Computed values

Calculations on the (100) YbAg$_2$Si$_2$ surface (I4/mmm, tetragonal) (8.3 Å film) with DFT-r2SCAN yield a mean distance to the nearest neighbour of 2.541 Å, a distance between the film's outermost nuclei of 6.394 Å and a shortest distance between two atoms of 2.247 Å. Calculations on the (010) TlF$_3$ surface (Pnma, orthorhombic) (10.6 Å film) with DFT-HSE06 yield a mean distance to the nearest neighbour of 2.173 Å, a distance between the film's outermost nuclei of 9.628 Å and a shortest distance between two atoms of 2.119 Å. Calculations on the (100) Y$_4$SiAs$_2$Se surface (I-4m2, tetragonal) (8.6 Å film) with DFT-r2SCAN yield a mean distance to the nearest neighbour of 2.854 Å, a distance between the film's outermost nuclei of 5.989 Å and a shortest distance between two atoms of 2.784 Å. With DFT-r2SCAN, we obtain for the (101) Y$_5$Sn$_3$ surface (I4/mcm, tetragonal) (5.4 Å film) a mean distance to the nearest neighbour of 3.047 Å, a distance between the film's outermost nuclei of 4.219 Å and a shortest distance between two atoms of 2.952 Å. With DFT-HSE06, we obtain for the (010) surface of RbKC2 (Pnma) (11.4 Å film) a mean distance to the nearest neighbour of 2.101 Å, a distance between the film's outermost nuclei of 8.863 Å and a shortest distance between two atoms of 1.256 Å. Calculations on the (010) RuSbAs surface (P2$_1$/c, monoclinic) (12.8 Å film) with DFT-r2SCAN yield a mean distance to the nearest neighbour of 2.494 Å, a distance between the film's outermost nuclei of 11.64 Å and a shortest distance between two atoms of 2.349 Å. Calculations on the (10-10) Ru$_3$Co$_2$ surface (P-3m1, trigonal) (4.6 Å film) with DFT-PBEsol yield a mean distance to the nearest neighbour of 2.462 Å, a distance between the film's outermost nuclei of 2.884 Å and a shortest distance between two atoms of 2.367 Å. Calculations on the (010) Ba$_3$SnCl$_2$ surface (Immm, orthorhombic) (9.9 Å film) with DFT-r2SCAN yield a mean distance to the nearest neighbour of 3.295 Å, a distance between the film's outermost nuclei of 6.748 Å and a shortest distance between two atoms of 3.226 Å. With DFT-HSE06, we obtain for the (100) orthorhombic AgInSe$_2$ surface (3.7 Å film) a mean distance to the nearest neighbour of 2.508 Å, a distance between the film's outermost nuclei of 2.615 Å and a shortest distance between two atoms of 2.508 Å. With DFT-HSE06, we obtain for the (001) Zn$_2$SiF$_8$ surface (C2/m, monoclinic) (8.5 Å film) a mean distance to the nearest neighbour of 1.783 Å, a distance between the film's outermost nuclei of 6.758 Å and a shortest distance between two atoms of 1.684 Å. With DFT-r2SCAN, we obtain for the (110) MgRh$_2$In surface (Fm-3m, cubic) (4.4 Å film) a mean distance to the nearest neighbour of 2.667 Å, a distance between the film's outermost nuclei of 2.674 Å and a shortest distance between two atoms of 2.646 Å. With DFT-HSE06, we obtain for the (100) CuIrS$_2$ surface (C2/m, monoclinic) (5.8 Å film) a mean distance to the nearest neighbour of 2.356 Å, a distance between the film's outermost nuclei of 4.865 Å and a shortest distance between two atoms of 2.343 Å. Calculations on the (11-20) MoCoNi surface (P3m1, trigonal) (5.2 Å film) with DFT-PBEsol yield a mean distance to the nearest neighbour of 2.387 Å, a distance between the film's outermost nuclei of 3.702 Å and a shortest distance between two atoms of 2.344 Å. Calculations on the (10-11) surface of Fe2Co3 (R-3m) (4.2 Å film) with DFT-PBEsol (remark: not the ground state) yield a mean distance to the nearest neighbour of 2.345 Å, a distance between the film's outermost nuclei of 3.491 Å and a shortest distance between two atoms of 2.327 Å. Calculations on the (100) HfNb$_2$Mo$_8$ surface (C2/m, monoclinic) (7.8 Å film) with DFT-r2SCAN yield a mean distance to the nearest neighbour of 2.667 Å, a distance between the film's outermost nuclei of 6.750 Å and a shortest distance between two atoms of 2.620 Å. With DFT-r2SCAN, we obtain for the (11-20) Ni$_2$AgAl$_3$ surface (P3m1, trigonal) (8.3 Å film) a mean distance to the nearest neighbour of 2.420 Å, a distance between the film's outermost nuclei of 7.122 Å and a shortest distance between two atoms of 2.277 Å. With DFT-r2SCAN, we obtain for the (10-10) IrRhPd surface (P-3m1, trigonal) (7.0 Å film) a mean distance to the nearest neighbour of 2.624 Å, a distance between the film's outermost nuclei of 6.166 Å and a shortest distance between two atoms of 2.587 Å. Calculations on a freestanding sheet of NaAlP$_2$Se$_6$ (C2, monoclinic) (1 layer) with HSE06+D3 yield a mean distance to the nearest neighbour of 2.313 Å, a height between the outermost atoms of 3.429 Å and a lattice constant a of 6.417 Å. With DFT-r2SCAN, we obtain for the (11-20) LaSc$_2$NO$_2$ surface (P-3m1, trigonal) (8.0 Å film) a mean distance to the nearest neighbour of 2.177 Å, a distance between the film's outermost nuclei of 7.168 Å and a shortest distance between two atoms of 2.023 Å. Calculations on LaRh4Hg (F-43m) with DFT-r2SCAN yield a mean distance to the nearest neighbour of 2.810 Å, a lattice constant a of 7.544 Å and a mean distance from Rh to its 6 nearest neighbours of 2.667 Å. With DFT-r2SCAN, we obtain for the (110) Y$_2$ZnIn surface (P4/mmm, tetragonal) (7.6 Å film) a mean distance to the nearest neighbour of 3.102 Å, a distance between the film's outermost nuclei of 5.243 Å and a shortest distance between two atoms of 3.020 Å. With DFT-r2SCAN, we obtain for the (100) surface of SrHfPt (P4/nmm) (11.7 Å film) a mean distance to the nearest neighbour of 2.847 Å, a distance between the film's outermost nuclei of 9.676 Å and a shortest distance between two atoms of 2.531 Å. Calculations on the (110) YZrZn$_2$ surface (Fm-3m, cubic) (4.8 Å film) with DFT-r2SCAN yield a mean distance to the nearest neighbour of 2.759 Å, a distance between the film's outermost nuclei of 3.392 Å and a shortest distance between two atoms of 2.567 Å. With DFT-HSE06, we obtain for the (100) PtSnS surface (Pca2$_1$, orthorhombic) (9.2 Å film) a mean distance to the nearest neighbour of 2.397 Å, a distance between the film's outermost nuclei of 7.566 Å and a shortest distance between two atoms of 2.317 Å.